r2SCAN run on GaAs (F-43m), As vacancy at the perfect screw dislocation, Burgers vector 1/2⟨110⟩, line along ⟨110⟩, core structure: glide set, reconstructed with a double period, one defect per 16.0 Å of line (remark: this method missed its lab check in Si) finished: defect–dislocation interaction energy at EF = Eg/2 above the VBM, attraction counted as positive, charge -1 at the core and +1 in bulk = 2.11 eV, defect–dislocation interaction energy at defect charge q = +1, with attraction counted as positive = 1.72 eV, defect–dislocation interaction energy at defect charge q = 0, with attraction counted as positive = 2.04 eV, defect–dislocation interaction energy at defect charge q = -1, with attraction counted as positive = 2.30 eV, defect–dislocation interaction energy at defect charge q = -3, with attraction counted as positive = 2.19 eV
HISS run on quartz-type germanium(IV) oxide, Al_Ge, overall spin moment 2 μB when the defect charge is +1, 1 μB when it is 0, metastable arrangement when it is 0 (remark: such values missed their lab check) finished: vertical emission energy for recombination of a conduction band electron with the defect in charge state +1 = 3.99 eV, vertical optical transition energy for hole ionization at q = +1 = 2.92 eV
HSE06-D3(BJ)//r2SCAN+rVV10 with a CCSD(T) cluster correction run on amorphous SiO2 surface with an F coverage of 4.1 nm⁻², etch step (*O)SiF3 + Cl2(g) → *OCl + SiClF3(g) (Cl2 breaking the last Si-O back bond; once the site has reacted with 1 HF), Si site, starting bonds (Å): F 1.56, F 1.56, F 1.57, O 1.60, cell 1.45 nm² (remark: not checked against measurements; one patch of a glass that a learned potential made; one site of one small amorphous model; the surface is metastable, as it has a lower form) finished: adsorption energy before reaction (negative if bound) = -0.19 eV, energy of reaction between the separated reactants and the separated products = 1.53 eV, reaction energy from the separated reactants to the adsorbed products, before desorption = 1.17 eV, desorption energy (E_des) of the gas-phase product = 0.36 eV
r2SCAN run on carborundum (No. 186), P on C's site at the C core of the basal 90° Shockley partial, 4H polytype, Burgers vector 1/3⟨1-100⟩, line along ⟨11-20⟩, glide plane (0001), core structure: glide set, with the single-period reconstruction, one defect per 12.3 Å of line finished: d_min(P–X) in bulk, X = any neighboring atom, charge state +1 = 2.15 Å, Löwdin charge of P in the bulk, charge state +1 = -0.11 e
rev-vdW-DF2//r2SCAN+rVV10 run on clean Al0.25Ga0.75N(0001) with N adatoms, reaction 2 N (adatoms) → N2(g) (desorption of a group V dimer) at two adatoms in neighbouring hollows (bare N and bare N), not counting the cost of moving one adatom there from the 2×2 pattern, 1.04 nm² cell (remark: not checked against measurements; a higher saddle may lie on the way; a spin crossing wasn't calculated; its electronic state is in doubt; one random arrangement of the alloy) finished: energy barrier = 2.27 eV
DD-PBE0 on HSE06 geometries run on m-hafnium(IV) oxide, Ta_Hf-In_Hf pair, charge -1, spin 1/2, about C1 symmetry, nucleus: Ta with 7 O at 2.01 to 2.23 Å, part of the defect and with the most spin (remark: transition-metal guests' couplings missed their lab check; much of the isotropic part may be the PAW potential's error; the PAW potential made test molecules' isotropic parts too large; the orbital term is left out, and may be large; the isotropic part lacks core polarization) finished: Fermi contact term of the ¹⁸¹Ta hyperfine coupling = -532 MHz
r2SCAN+rVV10 on r2SCAN geometries run on cobalt disilicide (No. 225), cleavage through a sheet of interstitial B in the (111) plane, CaF2-type structure, B areal density 2.05 nm⁻² or 1 per 4 in-plane primitive cells, neutral supercell, cut between layers spaced 1.53 Å, Si outermost on both faces (remark: not checked against measurements; may depend on the slab's thickness) finished: change in relaxed cleavage energy per boron atom (energy of segregation from the crystal to the cleaved surface, negative means embrittlement) = -1.45 eV, relative change in relaxed cleavage energy compared with the pristine crystal = -12.4 %, energy per unit cross-sectional area to cleave into two relaxed surfaces = 3.37 J m-2
r2SCAN+rVV10 on rescaled rev-vdW-DF2 geometries run on B diffusion toward the bulk at the Sc-terminated ScSi(010) surface, axes c < a < b, 1.7 B atoms/nm², from its most stable site up to 2.15 Å deep to that 2.15 to 4.3 Å deep (remark: not checked against measurements; run without spin, though it may be magnetic; metastable, as a structure with a displaced host atom lies over 1 eV lower; the saddle leads to a state with a displaced host atom; not the effective barrier, as the route passes a lower minimum that would trap the atom) finished: transition-state energy relative to the initial state, excluding zero-point energy = 0.79 eV